DFT results

Compound & Symmetry & Case & Functional & Remark & Result & measured \\
\hline
ZrHfO4 & #13 & - & LDA+U & - & calculated band gap 3.96 eV & - \\
Mg2InGa3O8 & R-3m & -0.8% biaxial strain in the (0001) plane & DFT (PBEsol) & - & volume 10.9 Å³ per atom & - \\
cubic PbHfO3 & Pm-3m & - & PET-MAD-S 1.6 (machine-learned potential) & - & lowest optical phonon at the zone centre (negative if imaginary) -134.2 cm⁻¹ & - \\
Si3Ge5 & #215 & - & DFT (PBEsol) & without LO-TO splitting & top optical phonon 402 cm⁻¹ & - \\
Cs2Sn2Br3I3 & #47 & -0.75% isotropic strain within the (001) plane & DFT (PBE) & - & mean in-plane stress, positive in tension -0.353 GPa & - \\
cubic diamond (carbon) & - & ε_biax = -3% in the (001) plane, all other strains zero & GFN1-xTB (tight binding) & - & hole mass (harmonic mean over directions) 0.399 m_e; energy relative to the unstrained cell 44.24 meV/atom; mean in-plane stress, positive in tension -45.12 GPa & unstrained C (diamond, Fd-3m): hole mass 1.1 m_e (300 K) \\
In8Te2Se3S3 & #6 & +1% isotropic strain within the (001) plane & PBE+D3(BJ) & - & volume 29.9 Å³ per atom & - \\
TiTa5Al2C4 & #156 & - & DFT (PBEsol) & doubtful: it includes the strain energy of another functional's geometry & energy of formation -0.71 eV per atom & - \\
Mg2HfNbO6 & P4/mmm & - & r2SCAN meta-GGA & - & density of states at the Fermi level 0.239 states/eV per atom & - \\
B82 Ni2In & - & - & DFT (PBE) & - & energy of formation -0.01 eV per atom & - \\
Co3Ge2Se2 & #166 & -1.2% strain applied along the [0001] axis & PET-OMat-S (machine-learned potential) & - & energy relative to the unstrained cell 0.773 meV/atom; uniaxial stress, positive in tension -1.448 GPa & - \\
marcasite-type FeSe2 & Pnnm & - & PET-OMAD-S (machine-learned potential) & - & shear modulus (Hill average) 90.52 GPa; Young's modulus (Hill average) 219.3 GPa; Poisson's ratio (Hill average) 0.211; longitudinal speed of sound in a polycrystal 5.763 km/s; transverse speed of sound in a polycrystal 3.486 km/s; elastic Debye temperature 456.4 K & Debye temperature 366 K (calorimetric, near 0 K, from T^3 law) \\
KScZr2O6 & Amm2 & - & LAK & doubtful & mean electron mass 1.82 electron masses & - \\
InGaSbAs & #160 & - & PET-MAD-S 1.6 (machine-learned potential) & - & energy of formation -0.23 eV per atom & - \\
ZrS2 & P-3m1 & - & r2SCAN meta-GGA & doubtful: it includes the strain energy of another functional's geometry & energy relative to the P21/c structure -49.57 meV/atom & - \\
PtNi2Al3 & #42 & -2.4% strain applied along the [100] axis & r2SCAN meta-GGA & - & calculated band gap 0.00 eV & - \\